When TiV3Co4Ge4 (Pm) is calculated with r²SCAN, the average Ti-site bond length (15 nearest neighbors) is 2.838 angstrom.